HSE06 run on zircon-type HfSiO4, lanthanum at the hafnium position neighboring an oxygen monovacancy (LaHf–VO), charge +2, spin 1/2, about C1 symmetry, nucleus: O with 1 Si at 1.64 Å and 2 Hf at 2.11 to 2.26 Å, 2.68 Å from the atom with the most spin (remark: the defect's images may have set the spin's place) finished: smallest-magnitude principal value of the ¹⁷O hyperfine tensor = -3.14 MHz, oxygen-17 hyperfine interaction tensor eigenvalue with the middle absolute value = -3.21 MHz, ¹⁷O HFC principal value A_ii (greatest in magnitude) = -10.3 MHz, core spin-polarisation contribution to A_iso(¹⁷O) = 1.71 MHz
HSE06 run on monoclinic HfO2, scandium at the hafnium position neighboring an oxygen monovacancy (ScHf–VO), charge 0, spin 1/2, on the O site with 3 Hf at a mean 2.08 Å, about C1 symmetry, nucleus: O with 3 Hf at 2.05 to 2.11 Å, 2.11 Å from the atom with the most spin finished: smallest-magnitude principal value of the ¹⁷O hyperfine tensor = -1.84 MHz, oxygen-17 hyperfine interaction tensor eigenvalue with the middle absolute value = -2.31 MHz, ¹⁷O HFC principal value A_ii (greatest in magnitude) = -11.5 MHz, core spin-polarisation contribution to A_iso(¹⁷O) = 1.33 MHz
HSE06 run on alpha-Al2O3, yttrium at the aluminum position neighboring an oxygen interstitial (Y_Al–O_i), charge +2, spin 1, about C1 symmetry, nucleus: O with 3 Al at 1.80 to 1.89 Å and 1 Y at 2.21 Å, 2.16 Å from the atom with the most spin finished: smallest-magnitude principal value of the ¹⁷O hyperfine tensor = -6.15 MHz, oxygen-17 hyperfine interaction tensor eigenvalue with the middle absolute value = -6.58 MHz, ¹⁷O HFC principal value A_ii (greatest in magnitude) = -63.0 MHz, core spin-polarisation contribution to A_iso(¹⁷O) = 15.7 MHz
HSE06 run on monoclinic Ga2O3, calcium at the gallium position neighboring an oxygen monovacancy (CaGa–VO), charge 0, spin 1/2, on the O site with 3 Ga at a mean 1.91 Å and the Ga site with 6 O at a mean 2.00 Å, about C1 symmetry, nucleus: O with 3 Ga at 1.85 to 1.97 Å, 1.85 Å from the atom with the most spin (remark: this charge is never the stable one) finished: smallest-magnitude principal value of the ¹⁷O hyperfine tensor = -48.4 MHz, oxygen-17 hyperfine interaction tensor eigenvalue with the middle absolute value = -49.0 MHz, ¹⁷O HFC principal value A_ii (greatest in magnitude) = -82.2 MHz, core spin-polarisation contribution to A_iso(¹⁷O) = 8.19 MHz
HSE06 run on rutile GeO2 (space group P42/mnm), As on Ge's site next to a vacancy of Ge, charge -2, spin 1/2, about C1 symmetry, nucleus: O with 2 Ge at 1.91 to 1.92 Å, with the most spin finished: smallest-magnitude principal value of the ¹⁷O hyperfine tensor = 80.3 MHz, oxygen-17 hyperfine interaction tensor eigenvalue with the middle absolute value = 84.5 MHz, ¹⁷O HFC principal value A_ii (greatest in magnitude) = -318 MHz, core spin-polarisation contribution to A_iso(¹⁷O) = 114 MHz
HSE06 run on alpha-quartz SiO2 (space group P3_221, No. 154), hafnium at the silicon position neighboring the lithium interstitial (Hf_Si–Li_i), charge 0, spin 1/2, about C2 symmetry, nucleus: O with 2 Si at 1.60 to 1.62 Å, 4.03 Å from the atom with the most spin, mean of 2 alike (remark: this charge is never the stable one) finished: smallest-magnitude principal value of the ¹⁷O hyperfine tensor = -3.38 MHz, oxygen-17 hyperfine interaction tensor eigenvalue with the middle absolute value = -3.45 MHz, ¹⁷O HFC principal value A_ii (greatest in magnitude) = -4.33 MHz, core spin-polarisation contribution to A_iso(¹⁷O) = 0.06 MHz
HSE06 run on monoclinic ZrO2 (space group P2_1/c, No. 14), yttrium at the zirconium position (YZr), charge 0, spin 1/2, about C1 symmetry, nucleus: O with 2 Zr at 2.17 to 2.19 Å and 1 Y at 2.37 Å, with the most spin (remark: a lower, rearranged state exists) finished: smallest-magnitude principal value of the ¹⁷O hyperfine tensor = 77.9 MHz, oxygen-17 hyperfine interaction tensor eigenvalue with the middle absolute value = 78.6 MHz, ¹⁷O HFC principal value A_ii (greatest in magnitude) = -285 MHz, core spin-polarisation contribution to A_iso(¹⁷O) = 103 MHz
HSE06 run on ZnO, copper at the zinc position neighboring tin at the zinc position (CuZn–SnZn), charge +2, spin 1/2, about C1 symmetry, nucleus: O with 1 Cu at 1.91 Å and 3 Zn at 1.97 to 2.00 Å, 1.91 Å from the atom with the most spin finished: smallest-magnitude principal value of the ¹⁷O hyperfine tensor = -21.6 MHz, oxygen-17 hyperfine interaction tensor eigenvalue with the middle absolute value = -21.6 MHz, ¹⁷O HFC principal value A_ii (greatest in magnitude) = -68.9 MHz, core spin-polarisation contribution to A_iso(¹⁷O) = 12.5 MHz